DFT results

Formula & Symmetry & Theory & Formation enthalpy [eV/atom] \\
\hline
monoclinic SrBiO3 & - & HSE06 & -1.79 \\
ZrGe2 (zirconium digermanide) & Cmcm & r²SCAN & -0.63 \\